{"compound": "RuNiSi", "system": "(001)-cut slab, about 10 Å thick (on the ordered crystal's own axes), with Ir for the outermost Ni", "method": "r²SCAN", "calculated band gap [eV]": 0.00}
{"compound": "CaZn4Al2", "space_group": "I4/mmm", "system": "substitutional gallium impurity at the aluminum site, 1 in 8", "method": "HISS", "density of electronic states g(E) within roughly 0.4 eV on either side of the Fermi level [states/eV per atom]": 0.333}
{"compound": "Sr3WO6", "space_group": "P21/c", "method": "HSE", "calculated max. energy gap near E_F [eV]": 4.603, "calculated energy gap between occupied and unoccupied states [eV]": 4.603}
{"compound": "Ni2AuIn2", "space_group": "P4/mbm", "method": "MACE-MPA-0 (machine-learned potential)", "lowest q = 0 optical phonon frequency ν_opt (minus sign if imaginary) [cm⁻¹]": 29.85}
{"compound": "rock-salt YSe", "space_group": "Fm-3m", "system": "(001) surface, 11.4 Å film", "method": "GGA-PBEsol", "workfunction [eV]": 2.93}
{"compound": "Hf6Zn7", "space_group": "R-3m", "system": "(10-11) face, 8.8 Å film", "method": "GGA-PBEsol", "γ_surf [J m⁻²]": 2.00}
{"compound": "IrInO4", "space_group": "P2/c", "system": "neutral antisite indium on the iridium sublattice, 24-atom cell", "method": "HSE", "remark": "doubtful: a missing or small moment may come from starting with too little spin, or none", "density of electronic states g(E) within roughly 0.4 eV on either side of the Fermi level [states/eV per atom]": 0.233}
{"compound": "Zr5C2N3", "space_group": "I4/mmm", "system": "(110) face, 6.9 Å film", "method": "r2SCAN+rVV10", "workfunction [eV]": 2.72}